- N2W (311) [No. 227], half a layer of N termination above W, from the bulk band edges: r2SCAN ionisation energy 5.59 eV
- GeYb2 (001) [No. 62], Yb termination above Ge: r2SCAN mean in-plane tensile surface stress 1.2 N/m
- β-N4Si3, N vacancy complexed with H at an interstitial site: r2SCAN (remark: the host may rearrange around v_N–H_i(0)) association energy (positive means attraction) for V_N′ + H_i^{•} ⇌ (V_N-H_i)^{×} 2.88 eV
- LaYCu2O2Te2 [P4mm], neutral Te vacancy, site 1a at 0 0 0.44, Te-rich: r2SCAN formation energy before relaxation 3.20 eV, total magnetic moment change ΔM 0.0 Bohr magnetons